When neutral antisite Ni on the Zn sublattice in Ni-Cu-Zn compound NiCu6Zn [P4/mmm] (simulation box of 32 atoms) is calculated with r2SCAN meta-GGA, the average outward displacement of the defect's nearest neighbors is -0.025 Å and the largest host-atom relaxation distance is 0.025 Å.
We ran r2SCAN meta-GGA on neutral antisite Ti on the Zr sublattice in ordered SrZr0.5Ti0.5O3 [C2/m] (simulation box of 40 atoms) and found that its average outward displacement of the defect's nearest neighbors is -0.093 Å and its largest host-atom relaxation distance is 0.157 Å.
When neutral antisite Co on the Ge sublattice (site 3 of 3) in ordered CoGe0.625Si0.375 [R3] (simulation box of 32 atoms) is calculated with r2SCAN meta-GGA, the average outward displacement of the defect's nearest neighbors is -0.021 Å and the largest host-atom relaxation distance is 0.156 Å.
We ran r2SCAN meta-GGA on a neutral Tc monovacancy in cesium technetium chloride (CsTcCl6) [R-3m] (simulation box of 32 atoms) and found that its average outward displacement of the defect's nearest neighbors is 0.037 Å and its largest host-atom relaxation distance is 0.372 Å.
When a neutral Sn monovacancy (site 2 of 2) in magnesium tin oxide (MgSn2O5) [Cmc21] (simulation box of 32 atoms) is calculated with HSE06 hybrid DFT, the average outward displacement of the defect's nearest neighbors is -0.100 Å and the largest host-atom relaxation distance is 1.070 Å.
We ran r2SCAN meta-GGA on a neutral Sn monovacancy (site 1 of 3) in Ba-Mn-Pt-Sn compound Ba2MnPt3Sn4 [P-4m2] (simulation box of 30 atoms) and found that its average outward displacement of the defect's nearest neighbors is 0.139 Å and its largest host-atom relaxation distance is 0.149 Å.
We ran r²SCAN+D3(BJ) on neutral antisite Te on the S sublattice (site 2 of 4) in ordered MoSSe0.25Te0.75 [Cm] (simulation box of 24 atoms) (remark: doubtful: the result may have an error that comes from the set-up or the analysis) and found that its average outward displacement of the defect's nearest neighbors is 0.080 Å.
When a neutral Ca monovacancy in Ba-Ca-Au compound Ba2CaAu [P4/mmm] (simulation box of 32 atoms) is calculated with r2SCAN meta-GGA, the average outward displacement of the defect's nearest neighbors is 0.015 Å and the largest host-atom relaxation distance is 0.023 Å.
We ran r²SCAN+D3(BJ) on a neutral Ga monovacancy (site 6 of 6) in Ga6Se5S [P3m1] (simulation box of 36 atoms) and found that its average outward displacement of the defect's nearest neighbors is -0.605 Å and its largest host-atom relaxation distance is 1.161 Å.
We ran r2SCAN meta-GGA on a neutral Ga monovacancy (site 1 of 2) in indium gallium telluride (InGa4Te7) [Pmn21] (simulation box of 24 atoms) and found that its average outward displacement of the defect's nearest neighbors is -0.306 Å and its largest host-atom relaxation distance is 0.899 Å.
We ran DFT (PBEsol) on a neutral La-on-Sc antisite (site 1 of 2) in LaLuSc2Se6 [P3m1] (30-atom cell) and found that its average outward displacement of the defect's nearest neighbors is 0.160 Å and its largest host-atom relaxation distance is 0.234 Å.
When neutral antisite Mn on the Co sublattice (8-fold site) in Mn-Co-Ga compound MnCo2Ga4 [P4/mmm] (simulation box of 28 atoms) is calculated with DFT (PBEsol), the average outward displacement of the defect's nearest neighbors is 0.015 Å and the largest host-atom relaxation distance is 0.044 Å.